AuRbO2 (100) surface (space group Cmcm, orthorhombic), 4.7 Å film
functional: GGA-PBE
E_vac − E_CBM: 1.54 eV

Ga3In2AlAs6 (10-10) surface (space group P31m, trigonal), 18.4 Å film
functional: RPBE
E_vac − E_CBM: 3.69 eV

scotlandite (PbSO3), (010) surface plane, 5.4 Å film
functional: LAK
E_vac − E_CBM: 2.72 eV

TeO2 (space group P43212), (001) surface, 9.3 Å film
functional: HSE06
E_vac − E_CBM: 2.39 eV